{"formula": "polar orthorhombic (Pca21) HfO2", "case": "(111) film at -1% biaxial strain", "xc": "r2SCAN+rVV10", "mean Bader charge of Hf [e]": 2.73, "mean Bader charge of O [e]": -1.36}
{"formula": "amorphous mixed oxide of indium, gallium and zinc in the atomic proportions 2:2:1", "case": "O atom (of a hydroxyl; neighbours In at 2.15 Å (which has 5 O), In at 2.22 Å (7 O); H at 0.980 Å; 0.98 Å from the defect) at interstitial H (charge -1; as a hydroxyl; nearest metals Zn at 2.4 Å, In at 2.7 Å, In at 2.8 Å, Ga at 2.9 Å and In at 3.1 Å)", "xc": "r²SCAN", "remark": "such values missed their lab check; a learned potential made the glass; metals trap two of the electrons, and in HSE06 such forms are almost never as stable as charge +1; the sign means little, as η is near 1", "quadrupole coupling C_Q of ¹⁷O [MHz]": -5.20, "field-gradient asymmetry η": 0.89}
{"formula": "gaseous Sn(OtBu)4", "case": "name: tetrakis(tert-butoxo)tin", "xc": "ωB97X-D3(BJ)", "zero-point energy [eV]": 13.785}
{"formula": "amorphous mixed oxide of indium, gallium and zinc in the atomic proportions 3:1:1", "case": "O atom (bonded to 3 In; 3.95 Å from the defect) at an O vacancy (charge 0; the missing O was bonded to 2 In and 1 Ga; nearest metals Ga at 1.6 Å, In at 1.9 Å, In at 2.6 Å, In at 3.5 Å and In at 3.7 Å)", "xc": "r²SCAN", "remark": "not checked against measurements; a learned potential made the glass; it may ionize in a larger cell; with the core hole its sign may differ", "initial-state O 1s binding-energy shift (relative to its element's mean in the defect-free film) [eV]": -0.55, "initial-state O 1s binding-energy shift (relative to the same atom without the defect) [eV]": -0.03}
{"formula": "gaseous Ni(O2CH)2", "case": "name: bis(formato)nickel", "xc": "B2GP-PLYP-D3(BJ)//ωB97X-D3(BJ)", "remark": "not checked against measurements; a ground state's spin is unsure; an electronic state is unsure", "vertical ionization energy [eV]": 11.38}
{"formula": "a-Al₂O₃ (7.2 OH/nm²)", "case": "reaction [C2H3O2]* + Hf(NMe2)4 → NMe2* + [C2H3O2]Hf(NMe2)3* (Hf(NMe2)4 = tetrakis(dimethylamido)hafnium) at a full inhibitor layer of acetic acid (bound by AcOH + OH* → C2H3O2* + H2O; 5.4 per nm²), less one molecule per cell,, lateral cell area 1.11 nm², under 10 Pa of gas", "xc": "transition-state theory on HSE06-D3(BJ)//r2SCAN+rVV10", "remark": "not checked against measurements; in the adsorbed product the ligand only bridges to the surface; one patch of a glass that a learned potential made; the reference layer relaxed to a lower form; the slab has a lower form; with estimated vibrations", "log10 of the reverse rate constant in s⁻¹ (250 °C)": -1.6}
{"formula": "gaseous SiF2ClBr", "case": "name: bromochlorodifluorosilane", "xc": "ωB97M-V//ωB97X-D3(BJ)", "remark": "not checked against measurements", "adiabatic electron affinity [eV]": 0.68, "anion vertical detachment energy [eV]": 2.80}
{"formula": "W (110), bare", "case": "reaction HfI4 → HfI3* + I* at a full inhibitor layer of bis(dimethylamino)dimethylsilane (bound by SiMe2(NMe2)2 → SiC4H12N* + C2H6N*; 1.3 per nm²), lateral cell area 1.48 nm², under 10 Pa of gas", "xc": "transition-state theory on optB88-vdW//r2SCAN+rVV10", "remark": "not checked against measurements; from a constrained structure, not a true saddle; the inhibitors move aside, over an unknown barrier; the rate leaves out the wait in a deeper state, so may be far too fast; the top may be a constrained point on the way into the layer; with estimated vibrations", "log10 of the net rate per site in s⁻¹, ignoring competing reactions (150 °C)": -11.8, "log10 of the net rate per site in s⁻¹, ignoring competing reactions (250 °C)": -9.7, "log10 of the net rate per site in s⁻¹, ignoring competing reactions (350 °C)": -9.3}
{"formula": "amorphous mixed oxide of indium, gallium and zinc in the atomic proportions 5:1:6", "case": "Zn atom (bonded to 5 O; 3.56 Å from the defect) at interstitial H (charge +1; as a hydroxyl; nearest metals In at 2.5 Å, In at 2.7 Å, In at 2.7 Å, Zn at 2.8 Å and Zn at 3.0 Å)", "xc": "r²SCAN", "remark": "not checked against measurements; a learned potential made the glass; without the cell's charged background, about 0.2 eV higher per unit of positive charge; with the core hole its sign may differ", "initial-state Zn 1s binding-energy shift (relative to its element's mean in the defect-free film) [eV]": -0.24, "initial-state Zn 1s binding-energy shift (relative to the same atom without the defect) [eV]": -0.04}
{"formula": "a-InGaZnO₄ cooled at a rate of 270 × 10¹² K/s", "case": "In atom (bonded to 5 O; to 6 O without the defect; 3.33 Å from the defect) at an O vacancy holding two H (charge +2; as one H on metal and a hydroxyl; the missing O was bonded to 2 In and 2 Zn; nearest metals Zn at 1.7 Å, Zn at 1.9 Å, In at 2.9 Å, In at 3.4 Å and Ga at 3.5 Å)", "xc": "r²SCAN", "remark": "such values missed their lab check, which had only other elements; a learned potential made the glass; includes a lasting rearrangement of the glass", "quadrupole coupling C_Q of ¹¹⁵In [MHz]": -308, "field-gradient asymmetry η": 0.33}
{"formula": "OH-covered Cu₂O(100) (5.6 bridging OH per nm²), a model for native Cu oxide", "case": "reaction O-H* + CoCp2 → O-Co(C5H5)* + CpH (CoCp2 = bis(cyclopentadienyl)cobalt), 1.43 nm² supercell", "xc": "r2SCAN+rVV10", "remark": "not checked against measurements", "reaction energy (from the separated reactants to the adsorbed products) [eV]": -0.20}
{"formula": "slab model of the tetragonal Hf₀.₅Zr₀.₅O₂ (001) surface (P42/nmc, free-standing, 8 cation layers)", "case": "Miller indices referred to a 3.6 × 3.6 × 5.2 Å cell, alternating Hf and Zr planes, 2 O each replaced by 2 F per surface per 26 Å² cell", "xc": "LDA on r2SCAN+rVV10 geometries", "remark": "not checked against measurements", "energy of the crystal that it was cut from relative to the bulk monoclinic (P21/c) phase [meV per cation]": 84.5}
{"formula": "the gas-phase reaction Ir(C5Me5)(chd) + H2 → IrH(chd) + C5Me5H", "case": "chd: 1,3-cyclohexadiene", "xc": "PBE0-D3(BJ)", "remark": "not checked against measurements", "reaction enthalpy at 298 K [kJ/mol]": 256.3, "reaction entropy at 298 K and 1 bar [J/(mol K)]": 88}
{"formula": "diamond cubic Si", "sg": "Fd-3m", "case": "C_Si–Fᵢ, charge 0, spin 1/2, about Cs symmetry, nucleus: Si with 1 F at 1.83 Å, 1 C at 1.95 Å and 2 Si at 2.38 to 2.39 Å, with the most spin", "xc": "r2SCAN on HSE06 geometries", "remark": "this charge is never the stable one; probably depends on the cell's size; the isotropic part lacks core polarization", "isotropic ²⁹Si hyperfine coupling a [MHz]": -144, "axial ²⁹Si hyperfine coupling b (A∥ = a + 2b) [MHz]": -18.9}
{"formula": "the gas-phase dissociative ionization e⁻ + SiF3(OEt) → SiF2(OEt)⁺ + F + 2 e⁻", "xc": "ωB97M-V//ωB97X-D3(BJ)", "remark": "not checked against measurements", "thermochemical threshold energy at 0 K [eV]": 14.64}
{"formula": "gas-phase reaction SnH3 → SnH2 + H", "xc": "a collision-limit estimate on r2SCAN-D4//PBE0-D3(BJ)", "remark": "not checked against measurements", "log10 of an upper bound on the high-pressure rate constant in s⁻¹ (200 °C)": -7.8, "log10 of an upper bound on the high-pressure rate constant in s⁻¹ (300 °C)": -3.7, "log10 of an upper bound on the high-pressure rate constant in s⁻¹ (400 °C)": -0.7}
{"formula": "the gas-phase dissociation SiH(SH) → SiH + SH", "xc": "B2GP-PLYP-D3(BJ)//ωB97X-D3(BJ)", "remark": "not checked against measurements", "bond dissociation energy at 0 K [eV]": 3.75}
{"formula": "substitutional Ni on the Al site of the Σ9(221)[1-10] symmetric tilt grain boundary in CsCl-type NiAl", "case": "with 4.06 solute atoms per square nanometre", "xc": "LAK + Landauer transport", "remark": "the same calculation in r2SCAN missed its lab check on pure metals' clean boundaries; a lower structure may exist; may not be converged", "specific resistance added to the clean boundary's [fΩ m²]": 0.090, "specific resistance [fΩ m²]": 1.27, "mean electron reflection probability [%]": 57.3, "Landauer conductance per area [×10¹⁵ S/m²]": 0.4508}
{"formula": "wurtzite ZnO", "case": "Fe_Zn defect, energetically preferred configuration in each charge state", "xc": "r²SCAN", "remark": "not checked against measurements", "lowest principal value of the elastic dipole (positive if it expands the crystal) (charge +1, Fermi level at the valence band top) [eV]": 1.6, "middle principal value of the elastic dipole (positive if it expands the crystal) (charge +1, Fermi level at the valence band top) [eV]": 2.6, "highest principal value of the elastic dipole (positive if it expands the crystal) (charge +1, Fermi level at the valence band top) [eV]": 2.6}
{"formula": "single B-for-Nb substitution 1.2 Å under the terminating Si plane of NbSi₂(10-12)", "case": "B displaced from the lattice site after relaxation", "xc": "rev-vdW-DF2", "remark": "this method missed its lab check on pure metals; metastable, as the impurity lies lower away from the site; reference state: metastable, as the impurity lies lower away from the site", "segregation energy (from the like site 4.1 Å deep, negative if this site is favored) [eV]": -1.53}
{"formula": "polar dissociation of an isolated CF₃CHFCF₃ molecule to CF₃CHFCF₂⁺ and F⁻ by electron impact", "case": "parent molecule: 1,1,1,2,3,3,3-heptafluoropropane", "xc": "PBE0-D3(BJ)//ωB97X-D3(BJ)", "remark": "not checked against measurements", "thermochemical threshold energy at 0 K [eV]": 10.62}
{"formula": "gas-phase reaction SbH2F → SbH + HF", "xc": "ωB97M-V//PBE0-D3(BJ)", "remark": "not checked against measurements", "reaction enthalpy at 298 K [kJ/mol]": 120.1, "Gibbs energy of reaction at 298 K and 1 bar [kJ/mol]": 85, "Gibbs energy of reaction at 500 K and 1 bar [kJ/mol]": 60, "Gibbs energy of reaction at 700 K and 1 bar [kJ/mol]": 35}
{"formula": "the gas-phase reaction Ru(MeCp)(dmpd) → Ru(dmpd) + MeCp", "case": "dmpd: 2,4-dimethylpentadienyl", "xc": "r2SCAN-D4//PBE0-D3(BJ)", "remark": "not checked against measurements", "bond dissociation enthalpy at 298 K [kJ/mol]": 499.9}
{"formula": "reaction Ru(acac)2* + O* → Ru(acac)* + CH3C(O)2CHC(CH3)O* on Ru(10-15)", "case": "acac: acetylacetonate", "xc": "RPBE//rev-vdW-DF2", "remark": "a much lower path may exist", "activation barrier from the separately adsorbed reactants [eV]": 2.61}
{"formula": "wurtzite AlN(0001) film sandwiched between Ti-terminated TiC(111) electrodes under short-circuit conditions", "case": "monodomain film of 8 cation layers, rocksalt TiC electrodes strained to the film lattice, sharp interfaces, layer index increasing along P", "xc": "r2SCAN+rVV10", "remark": "not checked against measurements", "density of states at the Fermi level in cation plane 7 [per eV per cation]": 0.0028, "density of states at the Fermi level in cation plane 8 [per eV per cation]": 0.0056}
{"formula": "Hf(HI)NI on Hf/N-terminated HfN(100)", "xc": "rev-vdW-DF2", "remark": "the program warned about an electronic state", "Hf-N bond length within the adsorbate [Å]": 1.87}
{"formula": "clean (101) surface of anatase TiO₂ with 3.4 O nm⁻² exchanged for Br at a ratio of 2 Br per O", "case": "reaction O(surface) + 2 HBr(g) → 2 Br(surface) + H2O(g), 1.16 nm² surface cell", "xc": "HSE06//r2SCAN+rVV10", "remark": "not checked against measurements", "mean reaction energy (from zero up to this coverage) [eV]": -0.50, "mean reaction energy (from 2.6 per nm² up to this coverage) [eV]": 0.10}
{"formula": "Si-Si bond breaking by H2O with the aid of F⁻(aq) for silicon modeled as a Si(SiH₃)(OH)₂-SiH₃ cluster", "case": "3 extra explicit H2O, [etchant] = 1 M, associative pathway", "xc": "DLPNO-CCSD(T)/CBS//B3LYP-D4 plus ωB97M-V/SMD solvation", "remark": "this method missed its lab check", "Gibbs energy of the reactant complex relative to the separated reactants (25 °C) [kJ/mol]": 15.0, "Gibbs energy of the first transition state relative to the separated reactants (Si-O forms and H transfer, 25 °C) [kJ/mol]": 77.8, "Gibbs energy of the first intermediate relative to the separated reactants (adduct, 25 °C) [kJ/mol]": 71.9, "Gibbs energy of the second transition state relative to the separated reactants (Si-Si breaks, 25 °C) [kJ/mol]": 74.2, "Gibbs energy of the second intermediate relative to the separated reactants (with the bond broken and a new group on the center, 25 °C) [kJ/mol]": 54.6, "Gibbs energy of the third transition state relative to the separated reactants (2 H transfers, 25 °C) [kJ/mol]": 56.7}
{"formula": "gas-phase reaction AlH3(NEtMe2) + H2O → AlH2(OH)(NEtMe2) + H2", "xc": "CCSD(T)//PBE0-D3(BJ)", "remark": "not checked against measurements", "reaction enthalpy at 298 K [kJ/mol]": -123.2}
{"formula": "gas-phase dissociative electron attachment e⁻ + GaMe3(NCMe) → GaMe2(NCMe) + CH3⁻", "case": "NCMe: acetonitrile", "xc": "ωB97M-V//ωB97X-D3(BJ)", "remark": "not checked against measurements", "thermochemical threshold energy at 0 K [eV]": 3.27}
{"formula": "β-Si3N4(0001) with 6.0 OH and 6.0 NH per nm²", "case": "reaction O-H* + Ru(EtCp)2 → O-Ru(EtCp)* + EtCpH (Ru(EtCp)2 = bis(ethylcyclopentadienyl)ruthenium) at a full inhibitor layer of (dimethylamino)trimethylsilane (bound by SiMe3(NMe2) + H* → SiC3H9* + C2H7N; 2.0 per nm²), 1.50 nm² cell, gas at 10 Pa", "xc": "transition-state theory on rev-vdW-DF2//r2SCAN+rVV10", "remark": "not checked against measurements; an unconfirmed saddle; the slab has a lower form; with estimated vibrations", "Arrhenius activation energy of the reaction from the adsorbed state (250 °C) [eV]": 3.43, "log10 of the rate constant of the reaction from the adsorbed state in s⁻¹ (250 °C)": -19.9, "log10 of the reverse rate constant in s⁻¹ (250 °C)": 11.5, "log10 of the reaction probability per collision (250 °C)": -33.8}
{"formula": "InFI⁻ + I dissociation channel of electron attachment to an isolated InFI₂ molecule", "xc": "r2SCAN-D4//ωB97X-D3(BJ)", "remark": "not checked against measurements", "thermochemical threshold energy at 0 K [eV]": -0.61}